Computed values

## RbGeVCl6 (P312)
DFT-PBEsol results
remark: without LO-TO splitting
top optical phonon: 309 cm⁻¹